Calculated properties

With rev-vdW-DF2, we obtain for cubic NaAg3HfTe4 in P-43m, #215 (+2.4% uniaxial strain along [001]) a calculated energy band gap of 1.34 eV.

Calculations on Ta8Pt in I4/mmm with PET-MAD-S 1.6 (machine-learned potential) yield an elastic stiffness coefficient c44 of 64.73 GPa, a VRH Poisson's ratio of 0.344, a polycrystalline longitudinal sound velocity of 3.617 km/s, a S-wave velocity of the polycrystalline material of 1.764 km/s and an elastic-constant Debye temperature T_D of 226.9 K.